DFT results

[r2SCAN] orthorhombic PtNa₂S₂ (space group Cmc2₁): highest polar longitudinal frequency = 357 cm-1
[r2SCAN] monoclinic BaPdS₂O₈ (space group C2/m): highest polar longitudinal frequency = 1288 cm-1